Calculated properties

At the DFT-PBEsol level, a Ga-for-In substitution (Ga_In) in hexagonal Ni3In (1 in 6) (remark: doubtful: the average over energy may be far from the value at the Fermi level itself, and can even change the other way) shows a spin polarization near the Fermi level of -18.61 %.

At the DFT-HSE06 level, an Ir-for-Pt substitution (Ir_Pt) in cubic Ra2ScPtO6 (Fm-3m) (1 in 4) (remark: doubtful) shows a spin polarization near the Fermi level of -76.95 % and a total magnetic moment per cell of 5 μB.

According to r2SCAN+D3(BJ), a nanosheet of monoclinic NaOsOCl4 (C2/m) (1 layer) (remark: doubtful) has a spin polarization near the Fermi level of -48.57 % and a largest atomic spin magnetic moment of 0.329 μB.

At the DFT-r2SCAN level, tetragonal NiAl2O4 (I4_1/amd) shows a spin polarization near the Fermi level of -100 % and a largest atomic spin magnetic moment of 1.644 μB.

At the DFT-PBEsol level, a (110)-oriented surface of tetragonal Fe2IrAl3 (P4/mmm) (4.1 Å film) shows a spin polarization near the Fermi level of -36.72 % and a largest atomic spin magnetic moment of 2.198 μB.

At the DFT-r2SCAN level, Mg substituting for Ni in FeNi2O4 (Fd-3m) (25% Mg) shows a spin polarization near the Fermi level of 98.18 %.

According to DFT-r2SCAN, a neutral Yb vacancy in YbNiSb (F-43m) (24-atom cell) (remark: 4f moments left out) has a spin polarization near the Fermi level of -19.95 %, a total magnetic moment per cell of 4.44 μB and a largest atomic spin magnetic moment of 0.696 μB.

At the DFT-r2SCAN level, a (110) surface slab of Ir2ZnAl (about 13 Å thick, with Co for the outermost Ir) shows a spin polarization near the Fermi level of -13.46 % and a largest atomic spin magnetic moment of 1.645 μB.

At the vdW-DF-C09 level, a (110)-oriented surface of orthorhombic FePd3Cu (Cmcm) (7.6 Å film) (remark: doubtful) shows a spin polarization near the Fermi level of -55.94 %.

According to DFT-r2SCAN, W substituting for V (site 1 of 2) in TiTaV2O6 (R3) (1 in 8) has a spin polarization near the Fermi level of -27.51 %, a total magnetic moment per cell of 19 μB and a largest atomic spin magnetic moment of 2.162 μB.

According to DFT-r2SCAN, a (010)-oriented surface of orthorhombic FeNi5 (Cmmm) (10.4 Å film) (remark: doubtful) has a spin polarization near the Fermi level of -76.41 %.

According to DFT-r2SCAN, a neutral Cu interstitial in Ba2SrReO6 (C2/m) (30-atom cell) (remark: doubtful: a missing or small moment may come from starting with too little spin, or none) has a spin polarization near the Fermi level of 27.32 %.

At the DFT-r2SCAN level, tetragonal CmSe2 (P4/nmm) (remark: doubtful) shows a spin polarization near the Fermi level of 0.46 %.

According to DFT-PBEsol, a Zr-for-Gd substitution (Zr_Gd) (3-fold site) in monoclinic Gd3CI3 (P2_1/m) (1 in 12) has a spin polarization near the Fermi level of -72.29 %, a total magnetic moment per cell of 77.34 μB and a largest atomic spin magnetic moment of 6.945 μB.

According to DFT-r2SCAN, Nb substituting for Mn in PtMn (P4/mmm) (1 in 16) has a spin polarization near the Fermi level of -11.20 %, a total magnetic moment per cell of 4.796 μB and a largest atomic spin magnetic moment of 4.155 μB.

According to DFT-r2SCAN, a Pd-for-Mg substitution (Pd_Mg) in spinel Mg2VO4 (1 in 16) has a spin polarization near the Fermi level of 99.87 %, a total magnetic moment per cell of 6 μB and a largest atomic spin magnetic moment of 1.052 μB.